Ir<sub>9</sub>O (C2/m), (0 0 1) face, slab: large
functional: r2SCAN
adsorption energy of CO by r2SCAN: -1.82 eV

Hf<sub>5</sub>Ru<sub>8</sub>In<sub>5</sub> (C2/m), (0 0 1) face
functional: r2SCAN
adsorption energy of CO by r2SCAN: -0.19 eV

CuAuTe3 (P3m1), (10-14) surface, slab: large
functional: r2SCAN
adsorption energy of CO by r2SCAN: -0.51 eV

IrSi<sub>2</sub> (Fm-3m), (1 1 1) face
functional: r2SCAN
adsorption energy of CO by r2SCAN: -1.26 eV

Os<sub>3</sub>Ir<sub>7</sub>Al<sub>11</sub> (R3m), (0001) face
functional: r2SCAN
adsorption energy of CO by r2SCAN: -2.48 eV

Zr<sub>6</sub>Pd<sub>7</sub>Sn<sub>10</sub> (C222), (1 0 0) face, slab: large
functional: r2SCAN
adsorption energy of CO by r2SCAN: -0.20 eV

Pd7B4 (C2/c), (100) surface, slab: large
functional: r2SCAN
adsorption energy of CO by r2SCAN: -1.24 eV

Cu<sub>2</sub>GaS<sub>3</sub> (Cc), (3 1 -1) face
functional: r2SCAN
adsorption energy of CO by r2SCAN: -0.58 eV